{"formula": "Al3BAs3Sb", "sg": "Amm2, #38", "case": "[001] axis strained uniaxially by -2%", "xc": "DFT-HSE06", "theoretical E_g [eV]": 1.42}
{"formula": "HfPt7", "sg": "Fm-3m, #225", "xc": "MVS", "theoretical E_g [eV]": 0.00}
{"formula": "HgBiSb", "sg": "C2/m", "xc": "MN12-SX", "theoretical E_g [eV]": 0.00}
{"formula": "Bi2Te3", "sg": "R-3c, #167", "xc": "DFT-HSE06", "theoretical E_g [eV]": 0.82, "measured": "Bi2Te3 (trigonal, R-3m): band gap 0.13 eV"}